{"formula": "NaCdTeI", "sg": "R3m", "xc": "PBEsol", "mean atomic volume [Å³ per atom]": 31.0}
{"formula": "SnGeSi2O8", "sg": "Immm", "xc": "PET-OMAD-S (machine-learned potential)", "remark": "without LO-TO splitting", "maximum zone-center phonon frequency (no LO-TO splitting) [cm⁻¹]": 873}
{"formula": "PdO2", "sg": "P-3m1", "xc": "vdW-DF3-opt1", "hole effective mass (harmonic mean over directions) [m0]": 3.160, "VRH shear modulus G [GPa]": 50.36, "Young's modulus (Voigt–Reuss–Hill average) [GPa]": 124.9, "C11 [GPa]": 324.5, "C12 [GPa]": 88.80}
{"formula": "CdHg2Zn3S6", "sg": "P3m1", "xc": "Stillinger-Weber (force field)", "C44 [GPa]": 25.93, "ν (Hill average)": 0.333, "v_L (polycrystal) [km/s]": 4.726, "polycrystalline shear wave velocity [km/s]": 2.366, "elastic-constant Debye temperature T_D [K]": 280.9}
{"formula": "SrHfNiAs2", "sg": "I-4m2", "xc": "PBEsol", "compression modulus [GPa]": 71}
{"formula": "A15 V3Ir", "xc": "PBEsol+DMFT", "largest long-lived d-shell local moment in the paramagnetic state [μ_B]": 0.121, "largest equal-time local magnetic moment of any d shell [μ_B]": 1.852, "m*/m_band": 1.226}
{"formula": "In3AlSb2As2", "sg": "R3m", "case": "-1.2% biaxial strain in the (0001) plane", "xc": "HSE06", "mean atomic volume [Å³ per atom]": 29.7}
{"formula": "Hf2ZrCN2", "sg": "Fmmm", "xc": "HSE06", "mean atomic volume [Å³ per atom]": 12.0}